Simulation summary

With r2SCAN+rVV10, we obtain for RuBrF3 in Cmmm a K/μ of 1.52, a longitudinal sound velocity of 2.96 km s⁻¹, a sound velocity vT (shear mode) of 1.75 km s⁻¹, an average elastic wave velocity vm of 1.94 km s⁻¹, a Debye temperature TD of 227 K and a minimum lattice thermal conductivity κ_min of 0.55 W/(m K).

Calculations on BiSiF7 in P2_1 with DFT-r2SCAN yield an electron effective mass in a direction tilted 3 degrees from the a axis of 1.1 m₀, an electron effective mass me* along the b direction of 1.2 m₀ and an electron effective mass along a direction 3° from the reciprocal axis c* of 1.8 m₀.

With DFT-r2SCAN, we obtain for Mn2MoGeN in P4/mmm a net magnetic moment μ of 0.0 Bohr magnetons per atom.

Calculations on MgCa2Sb2 in P2_1/c with r2SCAN+rVV10 yield a hole effective mass mh* at 12° from the (001) normal of 0.17 m₀, a b-axis hole mass mh,b of 0.83 m₀ and a hole effective mass at 12 degrees from the crystallographic a direction of 0.94 m₀.